DFT results

| formula | case | method | remark | activation energy to reach the tetragonal phase [meV per formula unit] |
|---|---|---|---|---|
| La-doped polar orthorhombic Hf0.5Zr0.5O2 (Pca2₁) with La on 12.5% of cation sites and charge-compensating vacancies on 3.12% of O sites | film orientation (001), biaxial strain 0%, one Hf14Zr14La4O62 SQS, switching path: uniform, via tetragonal | r²SCAN+rVV10 | not checked against measurements; the tetragonal structure is distorted; the reversed state isn't stable | 8.6 |